Compound	Symmetry	Case	Theory	Remark	Isotropic part of the ¹¹⁵In hyperfine interaction [MHz]	Anisotropic ¹¹⁵In hyperfine interaction constant b (A∥ = a + 2b) [MHz]
bixbyite In₂O₃	Ia3̄, cubic	Al-Mo pair (Al_In–Mo_In), charge +1, spin 1, on the In site with 6 O at a mean 2.18 Å and the In site with 6 O at a mean 2.19 Å, about C1 symmetry, nucleus: In with 6 O at 2.13 to 2.28 Å, 3.31 Å from the atom with the most spin	PBEsol on HSE06 geometries	not a gapped ground state in this method; the isotropic part lacks core polarization	127	0.94